Simulation summary

Cu2ZnSiTeSe3 (space group Cm), (010) surface
functional: the study of adsorption in HSE06+D4 (starting from r2SCAN's structures)
adsorption energy of O by HSE06+D4: 0.63 eV
adsorption energy of S by HSE06+D4: -0.18 eV
adsorption energy of O less that of S by HSE06+D4: 0.81 eV

chalcopyrite zinc silicon arsenide(110)
functional: the study of adsorption in HSE06+D4 (starting from r2SCAN+rVV10's structures)
adsorption energy of O by HSE06+D4: 0.23 eV
adsorption energy of S by HSE06+D4: -0.31 eV
adsorption energy of O less that of S by HSE06+D4: 0.541 eV

TiCrC2 (space group R-3m), (10-14) surface
functional: the study of adsorption in HSE06+D4 (starting from r2SCAN's structures)
adsorption energy of O by HSE06+D4: -0.166 eV

Ag2ZnSnTe4 (space group I-4), (100) surface
functional: the study of adsorption in HSE06+D4 (starting from r2SCAN+rVV10's structures)
adsorption energy of O by HSE06+D4: 1.38 eV
adsorption energy of S by HSE06+D4: -0.54 eV
adsorption energy of O less that of S by HSE06+D4: 1.922 eV

BeSiAsP (space group I212121), (012) surface
functional: the study of adsorption in HSE06+D4 (starting from r2SCAN's structures)
adsorption energy of O by HSE06+D4: -0.12 eV

zirconium boride Zr2B (space group R-3m, #166), (0001)-oriented surface
functional: the study of adsorption in HSE06+D4 (starting from r2SCAN's structures)
adsorption energy of O by HSE06+D4: -3.58 eV

HfRhGa (space group P-62m), (11-21) surface
functional: the study of adsorption in HSE06+D4 (starting from r2SCAN's structures)
remark: on one of two sides that nearly tie
adsorption energy of O by HSE06+D4: -2.01 eV

silver gold sulfide AgAuS (space group P2_1/m, #11), (100)-oriented surface, slab: large
functional: the study of adsorption in HSE06+D4 (starting from r2SCAN's structures)
adsorption energy of O by HSE06+D4: 2.64 eV
adsorption energy of S by HSE06+D4: 0.85 eV
adsorption energy of O less that of S by HSE06+D4: 1.788 eV

chalcopyrite zinc tin phosphide(110) (space group I-42d, #122)
functional: the study of adsorption in HSE06+D4 (starting from r2SCAN+rVV10's structures)
adsorption energy of O by HSE06+D4: 0.70 eV
adsorption energy of S by HSE06+D4: -0.18 eV
adsorption energy of O less that of S by HSE06+D4: 0.877 eV

Cu2HgSiTe3Se(010) (space group Cm, #8)
functional: the study of adsorption in HSE06+D4 (starting from r2SCAN+rVV10's structures)
adsorption energy of O by HSE06+D4: 0.58 eV
adsorption energy of S by HSE06+D4: -0.15 eV
adsorption energy of O less that of S by HSE06+D4: 0.729 eV

zirconium tantalum carbide ZrTa5C6 (space group C2/m, #12), (10-1)-oriented surface
functional: the study of adsorption in HSE06+D4 (starting from r2SCAN's structures)
adsorption energy of O by HSE06+D4: 0.00 eV

Ge3P4(100) (space group P-43m, #215)
functional: the study of adsorption in HSE06+D4 (starting from r2SCAN's structures)
adsorption energy of O by HSE06+D4: 0.51 eV
adsorption energy of S by HSE06+D4: -0.28 eV
adsorption energy of O less that of S by HSE06+D4: 0.784 eV

intermetallic Ti2NbGa(110) (space group Cmcm, #63)
functional: the study of adsorption in HSE06+D4 (starting from r2SCAN's structures)
adsorption energy of O by HSE06+D4: -3.32 eV

rock salt lead(II) selenide(110) (space group Fm-3m, #225)
functional: the study of adsorption in HSE06+D4 (starting from r2SCAN+rVV10's structures)
adsorption energy of O by HSE06+D4: 2.14 eV
adsorption energy of S by HSE06+D4: 0.81 eV
adsorption energy of O less that of S by HSE06+D4: 1.332 eV

sigma-Ta2Ir(100)
functional: the study of adsorption in HSE06+D4 (starting from r2SCAN's structures)
adsorption energy of O by HSE06+D4: -2.634 eV